Calculated properties

CsRbAgBi [No. 11] by DFT-HSE06 → calculated smallest direct gap 1.274 eV, hole mass (harmonic mean over directions) 2.150 m_e
La2Au4AgSn3 [P-4m2] by PET-OMat-S (machine-learned potential) → lowest optical phonon at the zone centre (negative if imaginary) -29.59 cm⁻¹
TiCo2As2 [No. 164], +1.5% strain along the [1-100] axis, no transverse cell relaxation by PBEsol+DMFT → calculated band gap 0.0 eV
GeSi5 [No. 21], +3% isotropic strain within the (001) plane by PBE0 → calculated smallest direct gap 1.398 eV